First-principles data

r2SCAN with a full core hole run on low-density amorphous structure of InGaZnO4 at 4.75 grams per cubic centimetre, O atom (of a hydroxyl; neighbours Zn at 2.12 Å (which has 4 O), Zn at 2.13 Å (4 O), In at 2.21 Å (6 O); H at 0.996 Å; 1.0 Å from the defect) at interstitial H (charge +1; as a hydroxyl; nearest metals Zn at 2.5 Å, In at 2.6 Å, Zn at 2.6 Å, In at 2.8 Å and In at 3.0 Å) (remark: such values missed their lab check; a learned potential made the glass) finished: change in oxygen K-edge X-ray absorption onset energy from that of the same atom without the defect = 1.77 eV, defect-induced shift of the same atom's O K-edge absorption centroid = 1.15 eV
optB88-vdW on rev-vdW-DF2 geometries run on bare Rh(111), ordered monolayer of the thiol C2H6S (R-SH → RS* + ½ H2, R = ethyl), 5.36 molecules per nm², 1 per cell (remark: not checked against measurements; noisy by about 0.05 eV) finished: Φ_bare = 5.46 eV
HSE06 run on 4H-SiC, Be_{Si} center, 4H polytype, charge 0, spin 1, on the hexagonal site of Si, about Cs symmetry, nucleus: Si with 4 C at 1.87 to 1.90 Å, 1.87 Å from the atom with the most spin, mean of 2 alike, the lower in isotropic coupling's size of 2 such (remark: the isotropic part lacks core polarization) finished: isotropic hyperfine constant a(²⁹Si) = 10.3 MHz, axial spin-dipolar term b of the ²⁹Si A-tensor (A∥ = a_iso + 2b) = -0.85 MHz
HSE06 run on α-quartz SiO2 [P3221, No. 154], Al_{Si}-v_{O} complex, net spin 0 μB at charge +1 and 1 μB at charge 0, in a metastable form at charge 0 (remark: one charge is never the lowest (negative U); from an extrapolated curve; such values missed their lab check) finished: lattice relaxation energy in charge state 0, starting from the relaxed structure of charge state +1 = 1.85 eV
LDA run on bilayer of α-In2Se3-type In2Te3 (fourfold side down) in AbBcA BaAcB stacking, sites lettered from the bottom, anions in capitals (remark: not checked against measurements; rough, as the gap is nearly or fully closed; a layer's own planes slip at some shifts, so it may keep its form only by symmetry) finished: valence band maximum with respect to the top-surface vacuum level = -5.623 eV, conduction band minimum relative to the top vacuum level = -5.569 eV
r2SCAN+rVV10 run on Br-adsorbed Nb(110) (θ = 4.3 Br/nm², initially adsorbate-free surface), reaction 1/2 Br2(g) → Br(surface), 0.92 nm² cell (remark: this method missed its lab check) finished: mean energy of reaction for building up this coverage from zero = -3.50 eV, average reaction energy from 3.3 per nm² to this coverage = -3.28 eV
r2SCAN+rVV10//rev-vdW-DF2 run on reaction NO* → N* + O* on Al/Cu-terminated θ-CuAl2(101) (remark: not checked against measurements; the surface itself rearranges) finished: reaction energy with each species adsorbed separately = -3.41 eV
HSE06 ΔSCF on r2SCAN+rVV10 geometries run on a-Si3N4 with 4.3 NH2/nm² and 4.3 NH/nm², N atom (in a molecule with no bond to the surface; bonded to 2 C and Si; accepting an H bond from N) of intact adsorbed SiMe3(NMe2), coverage 0.86 per nm² (remark: its lab check passed, but had no case like this; one small patch, and a learned potential made the glass; the surface is metastable, as it has a lower form) finished: N 1s core-level binding energy (CLBE, from the surface's pre-adsorption vacuum level, aligned to one measured peak) = 403.23 eV, N 1s binding energy shift relative to the substrate peak = 2.15 eV
r²SCAN run on Pmc21 MgZnO2 doped with 2.6×10^21 cm^-3 Ga on Zn sites (12.5% substitution), ordered alloy, periodic array of neutral dopants, at the undoped r2SCAN lattice (remark: not checked against measurements) finished: average relative change in lattice parameter for an unconstrained cell = 0.321 %, a-axis strain for a fully relaxed cell = 0.255 %, free-cell lattice strain along b = 0.241 %, stress-free strain along c = 0.467 %, dopant lattice expansion coefficient β = (Δa/a)/N = 1.21 Å3, computed band gap change due to dopant-induced lattice strain alone = -0.033 eV
PBEsol ΔSCF on r2SCAN+rVV10 geometries run on uncovered (110) face of tungsten, surface W atom (bonded to H and 10 W; level with the adsorbate-free surface's top heavy atom; one of 2 alike) beside the adsorbed product of the step BH3 → BH2* + H*, coverage 0.88 per nm² (remark: its lab check passed, but had no case like this; the product may have lower forms) finished: W 4f7/2 binding energy (referenced to the Fermi level, calibrated to one measured line) = 31.19 eV, W 4f7/2 binding energy shift relative to the substrate peak = -0.20 eV
LDA on r2SCAN+rVV10 geometries run on free-standing HfO2 slab (parent phase: polar orthorhombic Pca21, orientation: (100), cation layers: 6), polar axis c, 1×2 cell, bare, doped with 1 Ca for Hf and 1 O vacancy per 51 Å² cell, dopants in the outermost cation layer (remark: the same calculation in r2SCAN+rVV10 missed its lab check; the doped film is only metastable; the doped film is only metastable with the dopants in the middle; includes a rearrangement of a face with the dopants in the middle) finished: Ca segregation energy relative to the film center, negative when favorable = -1.501 eV per Ca
optB88-vdW//rev-vdW-DF2 run on dissociation of adsorbed CH3CH(CH3)OH to adsorbed CH3CH(CH2)OH and H on Mo(110) with 2.3 preadsorbed acetylacetonate ligands per nm², 1.75 nm² cell, acac: acetylacetonate (remark: the same calculation in rev-vdW-DF2 missed its lab check on clean surfaces' barriers; the layer has a lower arrangement that the search missed; any barrier to entering the layer is left out) finished: transition-state energy relative to the gas-phase reactant = 0.37 eV
r2SCAN+rVV10 run on uncovered (100) face of copper, band of the C-H stretch of CH3 bonded to N (2 modes per cell) at the reacting site after the step SiMe3(NMe2) → SiMe3* + NMe2*, 1.0 nm² cell (remark: such values missed their lab check in r2SCAN+rVV10; the product may have lower forms) finished: intensity-weighted mean harmonic frequency = 2967 cm-1, anharmonic frequency (Morse estimate) = 2815 cm-1, vibrational wavenumber in the harmonic approximation with hydrogen exchanged for deuterium = 2190 cm-1
rev-vdW-DF2 run on Cl loss from adsorbed Si2Cl6 to give SiCl2SiCl3* and Cl* on the Co/Si termination of CoSi(100) after preadsorption of 2.6 CH2CHCH2/nm², 1.17 nm² cell (remark: this method missed its lab check on clean surfaces' barriers) finished: transition-state energy relative to the gas-phase reactant = -1.26 eV, transition-state destabilization relative to the clean surface, both energies referenced to the gas (positive = less stable) = 0.32 eV
HSE06 run on HfZrO4 [Pc, No. 7], C_{O}-La_{Hf} complex, an ordered alloy, in its lowest form at each charge (remark: not checked against measurements) finished: relaxation volume (charge state -1, electron reservoir at the VBM) = 16.8 Å3, V_rel (q = -1, EF = CBM) = 15.0 Å3, strain derivative of the defect formation energy, dE_f/dε, for biaxial tension in the (001) plane, q = -1, EF at the VBM = -200 meV/%, strain derivative of the defect formation energy under uniaxial tension along [100], charge state -1, Fermi level at the VBM = -85 meV/%
r²SCAN run on a-InGaO (In:Ga = 1:2), Ga atom (bonded to 5 O; 3.31 Å from the defect) at an O vacancy (charge +2; the missing O was bonded to 3 Ga; nearest metals Ga at 2.2 Å, Ga at 2.6 Å, Ga at 2.6 Å, Ga at 3.1 Å and Ga at 3.2 Å) (remark: not checked against measurements; a learned potential made the glass; includes a lasting rearrangement of the glass; without the cell's charged background, about 0.2 eV higher per unit of positive charge; with the core hole its sign may differ) finished: initial-state gallium 1s core-electron binding energy minus its mean value in the film without defects = -0.07 eV, initial-state Ga 1s core-level binding energy shift relative to the same atom in the defect-free structure = -0.18 eV
r²SCAN run on a-InGaO (In:Ga = 1:1), In atom (bonded to 6 O; to 5 O without the defect; 3.99 Å from the defect) at an O vacancy holding one H (charge -1; as H on metal; the missing O was bonded to 3 In and 1 Ga; nearest metals Ga at 1.7 Å, In at 2.0 Å, In at 2.4 Å, In at 2.7 Å and In at 2.9 Å) (remark: such values missed their lab check, which had only other elements; a learned potential made the glass; the structure isn't a minimum in HSE06; it may ionize in a larger cell; metals trap two of the electrons, and in HSE06 such forms are almost never as stable as charge +1) finished: ¹¹⁵In NMR quadrupolar coupling parameter C_Q = -283 MHz, electric field gradient asymmetry parameter = 0.73
PBE0-D3(BJ)/SMD//B3LYP-D4 run on the aqueous cleavage of the Si-Si bond of SiF3-SiH2SiH3 (a cluster model of silicon) by HF, 3 further explicit waters, etchant at 1 mol/L, associative path (remark: this method missed its lab check) finished: Gibbs free energy of the reactant complex relative to the separated reactants at 25 °C = 23.4 kJ mol⁻¹, first transition-state Gibbs energy referenced to infinitely separated reactants (silicon–fluorine bond formation and 2 hydrogen transfers, 25 °C) = 26.7 kJ mol⁻¹, free energy ΔG of the reaction intermediate referenced to infinitely separated reactants (adduct, 25 °C) = 4.8 kJ mol⁻¹, Gibbs free energy of TS2 (Si–Si cleavage and H transfer) relative to the separated reactants at 25 °C = 94.8 kJ mol⁻¹, free energy of the product complex with respect to the isolated reactants at 25 °C = -71.9 kJ mol⁻¹
r²SCAN run on AlInSSe2 monolayer of the α-In2Se3 structure type, stacked Se-Al-S-In-Se upward from the bottom, the polar form is the one with its fourfold metal below, in a form with the polarity reversed, on its own relaxed lattice (remark: not checked against measurements) finished: energy relative to the polar phase = 345.91 meV per 5-atom cell
r²SCAN run on V_N near the Si3N4/Si(001) interface, 2.3 Å into the amorphous Si3N4 from interface 2, at a site bonded to 3 Si (remark: one site in one model; includes a wider rearrangement of the stack; the carrier is trapped on other atoms nearby; its rebonding leaves an atom further out short of a bond; the same calculation in HSE06 missed its lab check) finished: +1/0 trap level above the silicon valence band edge = 0.45 eV, 0/-1 trap level above the silicon valence band edge = 0.66 eV
PBE0-D3(BJ)//ωB97X-D3(BJ) run on reactant complex of the gas-phase protolysis ScCp2Cl + HCOOH → Sc(HCOO)Cp2 + HCl, singlet (remark: not checked against measurements) finished: ΔH(298 K) relative to separated reactants = -109.3 kJ mol⁻¹
PBEsol on r2SCAN+rVV10 geometries run on P-3m1 hexagonal La2O3 (01-11) film, free-standing, 6 cation layers, indexed on a 3.9 × 3.9 × 6.1 Å cell, 2×1 cell, with 2 × (O added as a peroxide) on each face per 55 Å² cell (remark: not checked against measurements) finished: surface energy γ (mean of both faces, relative to the crystal and free O2 at 0 K) = 0.5 J m⁻², ΔE with bulk hexagonal (P-3m1) and free O2 at 0 K as references = 131.4 meV per cation, surface peroxide formation energy E_f per extra O atom (bare slab reference, O2 reservoir, negative if favorable) = -0.442 eV, absolute vacuum-level difference between the two surfaces = 0.00 eV
r²SCAN run on Ni2Si [Pnma], free-standing 1.75 nm thick (001) film, 30 atomic layers, both faces Ni-terminated and cut 0.64 Å above the next Si layer, 300 K, current along [100] (remark: not checked against measurements) finished: ballistic conductance per unit width = 10.5 G₀/nm, area-specific ballistic conductance G_bal/A = 0.464 ×10¹⁵ S/m², specific ballistic conductance (G/A) divided by its bulk value = 0.682, σ/σ_bulk (same constant τ) = 0.518
optB86b-vdW on r2SCAN geometries run on hexagonal VN [P-6m2, No. 187], Sc diffusion by exchange with a vacancy, on V's site, paired with a vacancy of V, rich limits set by the pure elements or spontaneous vacancies, ignoring other compounds (remark: the same calculation in r2SCAN missed its lab check; a structure wasn't relaxed in its final electronic state; diffusion in real samples may be far faster) finished: Ea for diffusion, equilibrium cv, V-rich = 6.65 eV, Ea for diffusion, equilibrium cv, N-rich = 3.91 eV
harmonic transition-state theory on RPBE//rev-vdW-DF2 run on dissociation of adsorbed Ir(CH2CHCH2)(CO)3 into adsorbed Ir(CH2CHCH)(CO)3 and H on O-precovered Ir(111) (7.4 O atoms per nm²), 1.61 nm² cell (remark: a ligand is bound by another atom than usual; an adsorbed state may be short-lived; the barrier may be far too high, as the path may not begin at the reactant's lowest pose; may be too fast, as any rise to the separated fragments isn't counted) finished: log10 of the rate constant of the forward reaction in s⁻¹ at 200 °C = -2.1, log10 of the rate constant of the forward reaction in s⁻¹ at 300 °C = 0.6, log10 of the rate constant of the forward reaction in s⁻¹ at 400 °C = 2.5
r2SCAN on r2SCAN+rVV10 geometries run on amorphous SiOCN with 11% H (modelled as Si40O40N18C10H14), reaction Si-O + HBr → Si-Br + H-O of one molecule with one Si-O bond, lowest found in a search over such bonds (remark: barely checked against measurements; the glass is a bond-switching model; probably about 0.2 eV too low, to judge by coupled cluster on molecules) finished: energy of the activated complex relative to the free gas and the bare glass = 0.64 eV
r2SCAN+rVV10 run on P21/c-phase ZrO2 with 3.12% of the cation sites taken by Y and 1.56% of the anion sites taken by H, stress-free, one quasi-random Zr31YO63H cell (remark: not checked against measurements) finished: shortest cell edge in the pseudocubic setting = 5.143 Å, intermediate pseudocubic lattice parameter = 5.228 Å, largest of the three pseudocubic cell lengths = 5.308 Å
r²SCAN run on cubic GaAl3P4 [P-43m, No. 215], Ir_{Al} center, an ordered alloy finished: Bader charge on Ir for defect charge state q = +2 = -0.14 e, Bader charge on Ir for defect charge state q = +1 = -0.13 e
r2SCAN with HSE06 band edges run on β-Ga2O3 [C2/m, No. 12], C_{i} center (remark: a lower state may be missing; the host's gap may be too narrow) finished: acceptor ionization energy (-/0) = 3.44 eV, (-/0) level's depth below the conduction band minimum = 0.76 eV, (2-/-) level relative to the valence band maximum = 3.82 eV, (2-/-) level's depth below the conduction band minimum = 0.37 eV
r2SCAN on r2SCAN+rVV10 geometries run on Ru(0001)-(2×2) with 0.25 ML of O in hcp sites, Cl atom (bonded to Ga, and to Ru of the surface) of intact adsorbed GaCl3, coverage 0.99 per nm² (remark: at best metastable, as a reacted form is lower) finished: ground-state Bader charge of Cl = -0.53 e, Bader charge of Cl with the core hole (hole charge included) = 0.01 e, adsorbate Bader electron gain in the core-hole state (overstates charge transfer) = 0.41
r2SCAN with semicore states run on a-InZnO (In:Zn = 1:3), O atom (bonded to 1 In and 3 Zn at 1.95 to 2.14 Å), defect-free, quenched sample 7 (remark: such values missed their lab check; a learned potential made the glass) finished: ¹⁷O QCC (C_Q) = 1.70 MHz
HSE06 + one-dimensional multiphonon theory run on baddeleyite (ZrO2), Pt_{Zr} center, net spin 1 μB at charge -1 and 0 μB at charge -2, in a metastable form at charge -2 (remark: one charge is never the lowest (negative U); depends on where the coupling is taken; such values missed their lab check badly, and real capture can be far faster) finished: σn(T = 300 K) for direct multiphonon capture of an electron at a defect of charge -1 = 1.5e-17 cm², σn(T = 150 K) for direct multiphonon capture of an electron at a defect of charge -1 = 3.5e-18 cm², σn(T = 450 K) for direct multiphonon capture of an electron at a defect of charge -1 = 2.8e-17 cm², Cn (300 K, direct multiphonon capture, defect charge q = -1 before capture) = 9.8e-11 cm³/s, apparent activation energy for thermally activated electron capture, from σn(T) near 300 K, capture at charge -1 = 0.05 eV